## silicon (100) surface in the 2×1 reconstruction with one fluorine atom at each end of every dimer, etch step (*Si)2(*SiF)SiF → the surface without it + SiF2(g) (SiF2 leaving, with its neighbour's F; biaxially strained by -2%), 1.14 nm² cell
r2SCAN+rVV10 results
remark: the saddle covers only part of the step
dipole change Δμ per cell along the outward surface normal (TS minus starting surface): 0.06 e Å
Hirshfeld charge on the reacting F atom at the transition state: -0.14 e